Calculated properties

With HSE06 hybrid DFT, we obtain for Si5C6 in R-3c (temperature: 300) a BTE-calculated κ_latt in the direction of easiest heat flow at room temperature (DFT-HSE06) of 157.27 W/(m K), an average isotopically pure lattice thermal conductivity at room temperature (BTE, HSE06) of 163.48 W/(m K), a four-phonon scattering rate normalized to the total rate for heat-carrying phonons at room temperature (BTE at the HSE06 level) of 1.1 %, a phonon MFP at 50% of cumulative κL at room temperature from the HSE06 Boltzmann transport equation of 521.1 nm, a lattice contribution to the a-axis thermal conductivity at room temperature (HSE06 + BTE) of 157.27 W/(m K) and a lattice thermal conductivity κb at room temperature from HSE06 BTE calculations of 157.27 W/(m K).
With r2SCAN+rVV10, we obtain for the (11-20) face of CsSnH3 in R3m a surface energy σ of 0.1 J m-2.
With r2SCANh, we obtain for CaPbTi2O6 in Pmn21 a theoretical band gap of 2.9 eV.
With r2SCAN meta-GGA, we obtain for CaCdS2 in P3m1 a net spin moment of 0.0 μ_B/atom.
Calculations on BaTaNbO6 in P2/m with r2SCANh (remark: without LO-TO splitting) yield a highest optical phonon frequency at Γ of 850 cm^-1.
With r2SCAN+rVV10, we obtain for the (011) surface of Ba2Sn in Pnma a surface energy σ of 0.6 J m-2.
Calculations on TlTaS3 in Pnma (temperature: 300) with r2SCAN+rVV10 yield a lattice thermal conductivity along the most conductive direction at room temperature (BTE, r2SCAN) of 3.21 W/(m K), an average LTC at room temperature excluding isotope scattering, from r2SCAN Boltzmann transport calculations of 1.48 W/(m K), a fractional four-phonon contribution to the inverse lifetime of heat-carrying phonons at room temperature from Boltzmann transport theory at the r2SCAN level of 17.0 %, a Λ50 at room temperature (phonon BTE, r2SCAN) of 5.3 nm, a r2SCAN phonon thermal conductivity in the a direction at room temperature from Boltzmann transport theory of 0.65 W/(m K) and a BTE-calculated b-direction phonon thermal conductivity κph at room temperature in r2SCAN of 3.21 W/(m K).
With r2SCAN+rVV10, we obtain for Tl9BiTe6 in I4/m a bulk modulus K of 30 GPa.
Calculations on Cu3Ge in P63/mmc with r2SCAN meta-GGA yield a ρ of 8.24 g cm⁻³, a formation energy ΔEcp relative to the most competing phases of 92 meV atom⁻¹, a cohesive energy of the solid of 3.80 eV per atom and a D(EF) of 0.27 per eV per atom.
Calculations on NiOsTe4 in P2_1/c with DFT (PBEsol) yield a V/N of 22 Å3/atom.
With anisotropic Eliashberg theory in r2SCAN, we obtain for Zr2Nb3In in P4/mmm a r2SCAN superconducting critical temperature from the anisotropic Eliashberg equations of 11.2 K.
With rev-vdW-DF2, we obtain for B2OS2 in P63/mmc a formation energy from the elements of -1.1 eV per atom.
Calculations on Zn2Ti3O8 in P-1 (gap: G0W0, wavelength: 589, thickness: 500) with r2SCAN with independent particles and G0W0's gap, at 589 nm yield a sub-direct-gap refractive index n(589 nm) of 2.21 and a birefringence at 589 nm (if below the direct band gap) of 0.221.
With r2SCAN meta-GGA, we obtain for the (201) face of ordered ZnHf0.5Ti0.5N2 in Pc a surface energy σ of 1.8 J m-2.
With r2SCAN+rVV10, we obtain for Rb2NaSbSeS3 in Cm a hydrostatic piezoelectric strain constant of 8.2 pC/N, a largest shear piezoelectric strain constant of 70.7 pC/N and a largest squared coupling factor of the thickness-shear mode of 29.5 %.
With G0W0 from r2SCAN, we obtain for In3Te4 in R-3m (start: r²SCAN) a G0W0 quasiparticle lifetime of electrons 2 eV above the Fermi level of 4.8 fs, an inelastic mean free path (IMFP) of 2 eV electrons from G₀W₀ of 2.4 nm, a τh at 2 eV (G₀W₀) of 6.3 fs, an inelastic mean free path (IMFP) of 2 eV holes from G₀W₀ of 3.8 nm and an inelastic mean free path (IMFP) of 5 eV electrons from G₀W₀ of 1.9 nm.